With DFT-PBEsol, we obtain for antipolar orthorhombic (Pbca) Hf₀.₅Zr₀.₅O₂ doped with 6.25 cat.% Zn, charge-compensated by oxygen vacancies on 3.12% of the O sites (unstressed, disorder represented by a single Hf₁₅Zr₁₅Zn₂O₆₂ quasirandom cell) (remark: not checked against measurements) a smallest pseudocubic lattice constant of 4.999 Å, an intermediate edge length of the pseudocubic cell of 5.078 Å and a largest pseudocubic lattice parameter of 5.218 Å. Calculations on Pb-doped Pbcn HfO₂ (6.25 cat.% Pb) with compensating O vacancies on 3.12% of O sites (unstressed, disorder represented by a single Hf₃₀Pb₂O₆₂ quasirandom cell) with DFT-r2SCAN (remark: not checked against measurements) yield a smallest pseudocubic lattice constant of 4.938 Å, an intermediate edge length of the pseudocubic cell of 5.230 Å and a largest pseudocubic lattice parameter of 5.708 Å. Calculations on the tetragonal polymorph of HfO₂ (P42/nmc) with silicon replacing 6.25% of the host cations (epitaxial constraint: polar phase (001), biaxial strain -1%, orientation of lowest energy for this phase, 1 SQS, Hf₃₀Si₂O₆₄) with DFT (LDA) (remark: not checked against measurements; the tetragonal cell is distorted, and is tetragonal only on average) yield a smallest pseudocubic lattice constant of 4.899 Å, an intermediate edge length of the pseudocubic cell of 5.025 Å and a largest pseudocubic lattice parameter of 5.155 Å. With DFT-r2SCAN, we obtain for Pb-doped tetragonal (P42/nmc) ZrO₂ with Pb on 9.38% of cation sites and compensating vacancies on 4.69% of O sites (unstressed, disorder represented by a single Zr₂₉Pb₃O₆₁ quasirandom cell) (remark: not checked against measurements; the tetragonal cell is distorted, and is tetragonal only on average) a smallest pseudocubic lattice constant of 5.145 Å, an intermediate edge length of the pseudocubic cell of 5.147 Å and a largest pseudocubic lattice parameter of 5.219 Å. With r2SCAN+rVV10, we obtain for polar orthorhombic (Pca21) Hf0.5Zr0.5O2 with Ca on 3.12% of the cation sites and compensating vacancies on 1.56% of the O sites (clamped to the polar phase's (111) plane at +2% biaxial strain, in its own lowest orientation, one quasi-random Zr16Hf15CaO63 cell) (remark: not checked against measurements) a smallest pseudocubic lattice constant of 5.089 Å, an intermediate edge length of the pseudocubic cell of 5.114 Å and a largest pseudocubic lattice parameter of 5.296 Å. With DFT-r2SCAN, we obtain for Sr-doped monoclinic HfO₂ (P21/c) with Sr on 3.12% of cation sites and charge-compensating vacancies on 1.56% of O sites (epitaxial constraint: polar phase (111), biaxial strain +1%, orientation of lowest energy for this phase, 1 SQS, Hf₃₁SrO₆₃) (remark: not checked against measurements) a smallest pseudocubic lattice constant of 4.936 Å, an intermediate edge length of the pseudocubic cell of 5.108 Å and a largest pseudocubic lattice parameter of 5.298 Å. Calculations on polar orthorhombic (Pca21) Hf0.5Zr0.5O2 with Ti on 6.25% of the cation sites (clamped to the polar phase's (111) plane at +1% biaxial strain, in its own lowest orientation, one quasi-random Hf15Zr15Ti2O64 cell) with r2SCAN+rVV10 (remark: not checked against measurements) yield a smallest pseudocubic lattice constant of 5.036 Å, an intermediate edge length of the pseudocubic cell of 5.062 Å and a largest pseudocubic lattice parameter of 5.275 Å. Calculations on tetragonal (P42/nmc) ZrO2 with Ge on 6.25% of the cation sites, with the dopants filling adjacent cation planes in turn, normal to the polar phase's c axis (stress-free, Zr30Ge2O64 cell) with DFT (LDA) (remark: not checked against measurements) yield a smallest pseudocubic lattice constant of 5.015 Å, an intermediate edge length of the pseudocubic cell of 5.041 Å and a largest pseudocubic lattice parameter of 5.090 Å. With DFT-PBEsol, we obtain for tetragonal (P42/nmc) ZrO2 with Mg on 3.12% of the cation sites and Nb on 6.25% of the cation sites (stress-free, one quasi-random Zr29Nb2MgO64 cell) (remark: not checked against measurements) a smallest pseudocubic lattice constant of 5.061 Å, an intermediate edge length of the pseudocubic cell of 5.061 Å and a largest pseudocubic lattice parameter of 5.177 Å. With DFT (LDA), we obtain for tetragonal-phase HfO₂ with space group P42/nmc (epitaxial constraint: polar phase (011), biaxial strain +3%, orientation chosen by lowest energy for this phase) (remark: not checked against measurements; the tetragonal cell is distorted, and is tetragonal only on average) a smallest pseudocubic lattice constant of 4.987 Å, an intermediate edge length of the pseudocubic cell of 4.987 Å and a largest pseudocubic lattice parameter of 5.338 Å. Calculations on polar orthorhombic (Pca21) Hf₀.₅Zr₀.₅O₂ with Ga on 6.25% of the cation sites and compensating vacancies on 1.56% of the O sites (epitaxial constraint: polar phase (001), biaxial strain +2%, orientation of lowest energy for this phase, 1 SQS, Hf₁₅Zr₁₅Ga₂O₆₃) with DFT-r2SCAN (remark: not checked against measurements) yield a smallest pseudocubic lattice constant of 4.987 Å, an intermediate edge length of the pseudocubic cell of 5.139 Å and a largest pseudocubic lattice parameter of 5.369 Å. With r2SCAN+rVV10, we obtain for Sr-doped monoclinic ZrO₂ (P21/c) with Sr on 3.12% of cation sites and charge-compensating vacancies on 1.56% of O sites (epitaxial constraint: polar phase (001), biaxial strain +2%, orientation of lowest energy for this phase, 1 SQS, Zr₃₁SrO₆₃) (remark: not checked against measurements) a smallest pseudocubic lattice constant of 5.167 Å, an intermediate edge length of the pseudocubic cell of 5.169 Å and a largest pseudocubic lattice parameter of 5.387 Å.